Simulation summary

- (0001) face of beta-Si₃N₄ bearing 6.0 NH₂ and 6.0 NH species per square nanometre, surface N atom (bonded to H and Si, and to Ti of the adsorbate; donating an H bond to N; 0.1 Å above the adsorbate-free surface's top heavy atom) beside the adsorbed product of the step N-H* + Ti(NMe2)4 → N-Ti(NMe2)3* + HNMe2, surface concentration Γ = 0.67 nm⁻²: HSE06 ΔSCF on r2SCAN+rVV10 geometries (remark: its lab check passed, but had no case like this; the product may have lower forms) core-level N 1s binding energy (from the vacuum level of the adsorbate-free surface, calibrated to one measured line) 400.58 eV, core-level N 1s binding-energy shift (relative to the substrate's own line) 0.14 eV
- (101) surface of α-cristobalite SiO₂ with a single-silanol density of 4.9 nm⁻², N atom (in C8H19MoN2O; bonded to C and Mo; accepting an H bond from O) of the adsorbed product of the step O-Mo(NtBu)2(NMe2)* + H2O → O-Mo(NtBu)2(OH)* + HNMe2 (earlier: Mo(NtBu)2(NMe2)2 binds at O-H and loses NMe2 as HNMe2), surface concentration Γ = 0.61 nm⁻²: PBEsol ΔSCF on r2SCAN+rVV10 geometries (remark: its lab check passed, but had no case like this; the product may have lower forms) core-level N 1s binding energy (from the vacuum level of the adsorbate-free surface, calibrated to one measured line) 403.09 eV
- bare TiO₂ rutile (110) surface, N atom (in C6H18HfN3; bonded to 2 C and Hf; N-C 1.45 Å, N-Hf 2.04 Å) of the adsorbed product of the step Hf(NMe2)4 → Hf(NMe2)3* + NMe2*, surface concentration Γ = 0.87 nm⁻²: r2SCAN ΔSCF on r2SCAN+rVV10 geometries (remark: its lab check passed, but had no case like this; the product may have lower forms) core-level N 1s binding energy (from the vacuum level of the adsorbate-free surface, calibrated to one measured line) 403.39 eV
- Ru(0001), with a full layer of H in fcc hollows, N atom (in C10H31N5Ta, which has no bond to the surface; bonded to 2 C and Ta; N-C 1.44 to 1.45 Å, N-Ta 2.02 Å) of reacted Ta(NMe2)5 (turned into C10H31N5Ta (with H from the slab, with no bond to the surface)), coverage 0.99 per nm²: RPBE ΔSCF on r2SCAN+rVV10 geometries (remark: its lab check passed, but had no case like this; other products may be lower; the hole is probably overscreened in this small cell; a charge-transfer final state, so the main line may lie higher) core-level N 1s binding energy (from the Fermi level, calibrated to one measured line) 399.36 eV